Calculated properties

## CMo3N3Ti (P3m1)
MACE-MPA-0 (machine-learned potential) results
heat of formation: -0.51 eV atom⁻¹

## Cl2ScY (P2/m), nanosheet, 1L nanosheet
PBE+D3(BJ) results
heat of formation: -1.50 eV atom⁻¹

## CaCo2O4 (Cmcm)
r2SCAN+rVV10 results
heat of formation: -1.86 eV atom⁻¹

## NbNO (C2/m)
PBE results
heat of formation: -1.76 eV atom⁻¹

## Cd3HgTe6Zn2 (P1)
PBEsol results
heat of formation: -0.34 eV atom⁻¹

## Cu2Ge2La (I4/mmm)
PET-OMat-S (machine-learned potential) results
heat of formation: -0.57 eV atom⁻¹

## CdPtSc2Zn2 (Amm2)
PBE+rVV10L results
remark: doubtful: it includes the strain energy of another functional's geometry
heat of formation: -0.51 eV atom⁻¹

## rutile ruthenium dioxide
LAK results
heat of formation: -1.36 eV atom⁻¹
observed: formation enthalpy = -72.8 kcal/mol (298 K)